[r2SCAN meta-GGA] Ba2Fe2O5 [C2]: calculated least direct gap = 2.25 eV
[HSE06 hybrid DFT] RbNaHgCl4 [P21]: calculated least direct gap = 3.87 eV
[HSE06 hybrid DFT] Na2GeSi [C2/c]: calculated least direct gap = 1.47 eV
[r²SCAN+rVV10] Ca6PtI10 [P-1]: calculated least direct gap = 2.59 eV
[r²SCAN+rVV10] AgHgSbSe2S [Cmc21]: calculated least direct gap = 0.85 eV
[GGA-PBE] MgClF [Pnma]: calculated least direct gap = 5.14 eV
[HSE06 hybrid DFT] NaLiSiF6 [P312]: calculated least direct gap = 10.22 eV, density = 2.76 g/cm³, energy above competing phases = -5 meV/atom
[HSE06 hybrid DFT] Cs2Cd3Te4 [Ibam]: calculated least direct gap = 2.49 eV; vs lab value: band gap = 2.45 eV (direct)
[HSE06 hybrid DFT] LuBiSe3 [P21/m]: calculated least direct gap = 2.16 eV
[HSE06 hybrid DFT] TlHgO2Cl [C2/m]: calculated least direct gap = 1.90 eV, density = 7.60 g/cm³
[HSE06 hybrid DFT] K2PtCl6-type Rb2ZrCl6: calculated least direct gap = 4.84 eV
[r²SCAN+rVV10] NdTcB2O8 [P21/c], without spin polarization (remark: 4f levels left out): calculated least direct gap = 3.88 eV
[r²SCAN+U] LiNiAlO3 [P3112]: calculated least direct gap = 4.04 eV
[HSE06 hybrid DFT] NiTiAs2O6 [R3]: calculated least direct gap = 3.65 eV
[HSE06 hybrid DFT] AlRuO4 [C2/m]: calculated least direct gap = 1.60 eV
[HSE06 hybrid DFT] CoAsS [Pmn21]: calculated least direct gap = 1.78 eV